Crystal & Symmetry & System & Theory & Remark & Result \\
\hline
MgZnO2 (Pmc21) with W on 3.12% of the Mg sites (6.6×10²⁰ cm⁻³) & - & ordered alloy, periodic array of neutral dopants, at the undoped r2SCAN lattice, site symmetry m, no spin-orbit coupling & r2SCAN meta-GGA & not checked against measurements; another form is close in energy, and other methods may prefer it & mean energy of the majority-spin W d level in the conduction band (above the valence band edge) 4.44 eV; bottom of the majority-spin W d level in the conduction band (above the valence band edge) 4.32 eV; top of the majority-spin W d level in the conduction band (above the valence band edge) 4.58 eV; filling of the majority-spin W d level in the conduction band 0.0 %; share on W of the majority-spin W d level in the conduction band 63 % \\
2H-aluminum nitride & - & Be$_\text{Al}$–Hf$_\text{Al}$, lowest-energy configuration for each charge state & r2SCAN meta-GGA & not checked against measurements & relaxation volume (charge 0) 3.0 Å³; slope of the formation energy with tensile biaxial strain in the (001) plane (charge 0) -134 meV/%; slope of the formation energy with tensile strain under uniaxial stress along [100] (charge 0, minimum over orientations) -48 meV/%; slope of the formation energy with tensile strain under uniaxial stress along [100] (charge 0, maximum over orientations) -46 meV/% \\
dissociation of adsorbed CH$_3$C(CH$_2$)O into adsorbed CH$_3$C(CH)O and H on Pt(111) & - & - & rev-vdW-DF2 & this method missed its lab check & activation barrier from the adsorbed reactant 0.56 eV \\
monoclinic zirconium dioxide & - & Ga$_\text{Zr}$ defect, total magnetic moment 1 μB for q = 0 and 0 μB for q = -1 & HISS & the same atoms are lower as another defect; such values missed their lab check & emission width at 0 K (electron capture at charge 0) 0.57 eV \\
Ta$_{30}$Si$_{45}$C$_{25}$ (amorphous) & - & quenched from the melt & r2SCAN on PBEsol geometries & some light atoms bonded to each other; not fully relaxed; a learned potential made the glass & density of states at the Fermi level 0.33 states/(eV atom) \\
alpha-aluminum oxide & - & Hf$_\text{Al}$–Zn$_\text{Al}$, charge -1, spin 1/2, about C1 symmetry, nucleus: Zn with 6 O at 1.91 to 2.25 Å, part of the defect, 2.82 Å from the atom with the most spin & PBEsol on HSE06 geometries & - & quadrupole coupling eQVzz/h of ⁶⁷Zn 17.5 MHz; net spin on the atom (in its Voronoi cell) 0.013 electrons \\
α-quartz GeO2 & P3121 & F on O's site next to a vacancy of O, charge 0, spin 1/2, about C1 symmetry, nucleus: O with 2 Ge at 1.76 to 1.77 Å, 4.38 Å from the atom with the most spin & PBEsol on HSE06 geometries & this charge is never the stable one & isotropic ¹⁷O hyperfine coupling a -66.0 MHz; axial ¹⁷O hyperfine coupling b (A∥ = a + 2b) -4.09 MHz; quadrupole coupling eQVzz/h of ¹⁷O -6.76 MHz; net spin on the atom (in its Voronoi cell) 0.045 electrons \\
SrO-terminated tetragonal SrTiO$_3$(001), initially clean, with 5.0 HF nm⁻² adsorbed & - & removal of one surface atom as SrF2(g), surface area of 1.21 nm² per cell & r2SCAN+rVV10 & not checked against measurements; a rebuilt layer, which a real surface needn't reach; an upper bound & removal energy (at the easiest site found, with any ligands taken from the surface) 4.39 eV \\